Compound; Case; Functional; Remark; Result
transition state for the insertion reaction NiCl₂ + SiCl₂ → Ni(SiCl₃)Cl in the gas phase; on the S = 0 spin surface; ωB97X-D3(BJ); spin-contaminated; "distance between the Ni and Cl atoms of the bond being broken 2.25 Å; Mayer bond order of the breaking Ni–Cl bond 0.61; Ni···Si separation in the nascent bond 2.59 Å; Mayer bond order of the developing nickel–silicon bond 0.34; Si···Cl separation in the nascent bond 2.31 Å; Mayer bond order of the developing silicon–chlorine bond 0.66"
the gas-phase insertion NiCl2 + SiHCl → Ni(SiHCl2)Cl; -; ωB97X-D3(BJ); -; "distance between the Ni and Cl atoms of the reacting bond in the first reactant 2.07 Å; first-reactant Mayer bond order for the Ni–Cl bond that undergoes reaction 1.15; q_Hirshfeld(Ni) in the first reactant 0.41 e"
vapor-phase protolysis NiCl₂ + CH₃C(O)OH -> Ni(CH₃C(O)O)Cl + HCl; -; ωB97X-D3(BJ); -; "distance between the Ni and Cl atoms of the reacting bond in the first reactant 2.07 Å; first-reactant Mayer bond order for the Ni–Cl bond that undergoes reaction 1.15; q_Hirshfeld(Ni) in the first reactant 0.41 e; R_H–O (reacting bond in reactant 2) 0.97 Å; Mayer bond order of the second reactant's reacting hydrogen–oxygen bond 0.95"